Calculated properties

[harmonic transition-state theory on r2SCAN+rVV10//rev-vdW-DF2] the reaction Mo((CH3)3CN)2(N(CH3)2)2* → Mo((CH3)3CN)(N(CH3)2)2* + (CH3)3CN* on Mo(321) precovered with 16.2 B per nm², 1.67 nm² cell (remark: the same calculation in rev-vdW-DF2 missed its lab check on clean surfaces' barriers; the barrier may be far too high, as the path may not begin at the reactant's lowest pose; the surface itself rearranges; only an estimate, as no saddle converged; may be too fast, as any rise to the separated fragments isn't counted): log10 of the reaction probability per collision from the gas (300 °C) = 0.0